DFT results

Compound  Symmetry  Case  Theory  WF [eV]
Th-Mn-Al compound Th2Mn3Al  R-3m  (11-23) face  r2SCAN  3.41
Cr4TcMn5H10  P4/mmm  (110) surface  r2SCAN  4.23
manganese tungsten nitride (Mn11W3N14)  C2  (101) face  r2SCAN  4.07
Sr-Ni-Pd compound Sr2NiPd3  R-3m  (11-23) face, treated as non-magnetic  r2SCAN  2.98
NbCr2C2  P-3m1  (01-13) surface, no spin  PBEsol  4.06
Re3Zr3Si2B (10-11) surface  P-62m  -  r2SCAN  4.01
lithium manganese carbide (LiMnC)  P4/nmm  (001) face  PBEsol  1.89
sodium iron nitride (NaFe4N4)  I4/m  (310) face  r2SCAN  4.72
TaNb2  I4/mmm  (102) surface  r2SCAN  4.21
CoS2  Pa-3  (110) surface  r2SCAN  5.44
cobalt rhodium germanide (CoRhGe)  Cmcm  (010) face  r2SCAN  4.45
yttrium iron silicide (YFe3Si2)  P6/mmm  (21-32) face  r2SCAN  3.97
Rb-Cd-In-Bi compound RbCdInBi2  Cmme  (010) face  r2SCAN  2.22
lutetium rhenium nitride (LuReN3)  Pnma  (110) face  r2SCAN  5.19
In2BiSb  Cmmm  (110) surface  r²SCAN+rVV10  4.60
Nb-Mn compound Nb2Mn  I4/mmm  (103) face, treated as non-magnetic  r2SCAN  4.46
strontium niobium oxide (Sr4Nb5O15)  C2/m  (100) face  r2SCAN  2.90
manganese palladium arsenide (Mn2Pd4As)  P-4m2  (113) face  r2SCAN  4.63
Mn2PdGa8  P4/mmm  (210) surface  r2SCAN  4.28
tungsten iron carbide (W2Fe6C)  Pmmm  (201) face  r2SCAN  4.77
BaSn2  P-3m1  (11-22) surface  r2SCAN  3.27
CoNi6Ga  P4/mmm  (112) surface  r2SCAN  4.89
ScPtGa  Pnma  (101) surface  r2SCAN  3.81
indium tin telluride (In2SnTe)  Pmma  (103) face  r2SCAN  4.13
CaF2-type Al2Pt (111) surface  -  -  r2SCAN  4.19
allabogdanite (Fe2P)  Pnma  (001) surface  r2SCAN  4.64
Mn-Co-Ga compound Mn2Co3Ga  Cmmm  (100) face  r2SCAN  4.46
strontium cobalt nickel phosphide (Sr3Co2Ni4P6)  Immm  (012) face  r2SCAN  4.22
MnFeB  Cmcm  (101) surface  r2SCAN  4.74
Ni2CuSr4LiN4 (100) surface  Fmmm  treated as non-magnetic  r2SCAN  2.24
manganese thorium nitride (MnTh2N3)  Immm  (015) face  PBEsol  2.52
Co-Rh compound Co4Rh  I4/m  (120) face  r2SCAN  4.49